DFT (r2SCAN) gives In4N3P in #8 a mean atomic volume of 17.9 Å^3/atom.

SCAN0 predicts that SnPbS2 in #166 has a mean atomic volume of 25.4 Å^3/atom.